5-atom Ni cluster on the bare α-Al₂O₃(0001) surface, prior to any reaction with the substrate; DFT (PBEsol) (remark: the same calculation in r2SCAN+rVV10 missed its lab check; the flat form isn't level); energy of the heaped or upright form less the flat-lying form: 0.48 eV
isolated neutral Be–Tl atom pair, lowest state found, referenced to the free atoms; scalar-relativistic ωB97M-V (remark: not checked against measurements); interaction energy (0.45 Å apart): 740.3 eV; interaction energy (0.5 Å apart): 549.9 eV; interaction energy (0.6 Å apart): 323.4 eV
HfO2 (Pca21), interstitial H next to interstitial O, charge 0, spin 1/2, about C1 symmetry, nucleus: Hf with 7 O at 2.09 to 2.21 Å, 3.6 Å from the atom with the most spin; DD-PBE0 on HSE06 geometries (remark: this charge is never the stable one; the electron may be partly the host's own); net spin on the atom (in its Voronoi cell): 0.002 electrons
C54 titanium digermanide, a < b < c; PBEsol + Boltzmann transport (remark: the same calculation in r2SCAN missed its lab check); phonon-limited resistivity at 673 K (along a): 29.7 μΩ cm; phonon-limited resistivity at 673 K (along b): 34.7 μΩ cm; phonon-limited resistivity at 673 K (along c): 31.7 μΩ cm; phonon-limited resistivity at 673 K (averaged over directions): 31.9 μΩ cm
amorphous SiO₂ surface at a coverage of 4.1 Si-CH₃ groups per nm², Hf atom (bonded to 4 I, and to 2 O of the surface) of intact adsorbed HfI4, surface coverage 0.69 nm⁻²; r2SCAN on r2SCAN+rVV10 geometries (remark: one small patch, and a learned potential made the glass; at best metastable, as a reacted form is lower); Bader charge of Hf (ground state): 2.12 e; Bader charge of Hf (with the core hole, counting its charge): 1.90 e; adsorbate's gain of Bader electrons with the core hole (which overstates the charge transfer): 0.14
Σ51 (551)[1-10] symmetric tilt grain boundary in fcc Ir; PBEsol + Landauer transport (remark: the same calculation in r2SCAN missed its lab check); specific resistance: 0.575 fΩ m²; mean electron reflection probability: 53.7 %; Landauer conductance per area: 0.9333 ×10¹⁵ S/m²
glassy Si₃N₄, one H2 molecule, solute at rest in its lowest-energy site in one amorphous cell, centred 2.47 Å from the nearest atom of the solute-free host, minimum solute–host separation r(H–Si) = 2.44 Å; r2SCAN+rVV10 (remark: a learned potential made the glass; for the intact gas, which may also react with the glass); Bader charge of the molecule: -0.01 e; bond length in the molecule: 0.750 Å; largest displacement of an atom of the glass: 0.03 Å; strain energy of the glass: 0.02 eV
gas-phase dissociative electron attachment e⁻ + SiH3(NHtBu) → SiH2(NHtBu)⁻ + H; CCSD(T)//ωB97X-D3(BJ) (remark: not checked against measurements); thermochemical threshold energy at 0 K: 2.70 eV
CH₂CC(a) → CHCC(a) + H(a) on the Mo(111) facet; r2SCAN+rVV10//rev-vdW-DF2 (remark: the same calculation in rev-vdW-DF2 missed its lab check); activation barrier from the adsorbed reactant: 0.71 eV
monoclinic zirconia (P2₁/c), Te atom occupying an O lattice site, O sublattice position coordinated by 4 Zr atoms, mean separation 2.21 Å, total spin magnetization 0 μB (charge state +6), 1 μB (charge state +5); DD-r2SCAN (remark: it has rearranged away from the named sites; one charge is never the lowest (negative U); an unsure charge correction; the host also self-traps holes; such values missed their lab check); vertical photoionization energy (hole release from charge +6): 4.01 eV
monoclinic gallium oxide, complex of a N atom occupying an O lattice site and a F atom occupying an O lattice site, charge +1, spin 1/2, on the O site with 3 Ga at a mean 1.91 Å and the O site with 3 Ga at a mean 1.87 Å, about C1 symmetry, nucleus: N with 3 Ga at 1.89 to 1.93 Å, part of the defect and with the most spin; DD-PBE0 on HSE06 geometries; isotropic ¹⁴N hyperfine coupling a: 34.4 MHz; axial ¹⁴N hyperfine coupling b (A∥ = a + 2b): 41.7 MHz; quadrupole coupling eQVzz/h of ¹⁴N: 4.18 MHz; net spin on the atom (in its Voronoi cell): 0.891 electrons
gas-phase abstraction pathway from RuCl₂(CO)₃ + H to RuCl(CO)₃ + HCl; ωB97M-V//ωB97X-D3(BJ) (remark: this method missed its lab check on activation energies); activation enthalpy at 298 K (from separated reactants, doublet path): -102.5 kJ/mol